monoclinic Cs4RhO5 [No. 11]; r²SCAN; energy above competing phases: 33 meV/atom
orthorhombic Mn5Os3 [No. 65]; r²SCAN (remark: with spin-orbit coupling); energy above competing phases: 51 meV/atom
Zr2MoN2 [P4/nmm]; r²SCAN; energy above competing phases: 2 meV/atom; states at Fermi level: 0.22 per eV per atom
cubic Ir4Zn3Si [No. 229]; r²SCAN (remark: with spin-orbit coupling); energy above competing phases: 42 meV/atom
cubic perovskite SrNbO3; r²SCAN+rVV10; energy above competing phases: 5 meV/atom; states at Fermi level: 0.24 per eV per atom
monoclinic Ta2NiAs [No. 11]; r²SCAN (remark: with spin-orbit coupling); energy above competing phases: 32 meV/atom
tetragonal PbLaO2Cl [No. 107]; r²SCAN+rVV10 (remark: with spin-orbit coupling); energy above competing phases: 41 meV/atom
cubic Pb16Ti15WO48 [No. 225]; r²SCANh (remark: with spin-orbit coupling); energy above competing phases: 55 meV/atom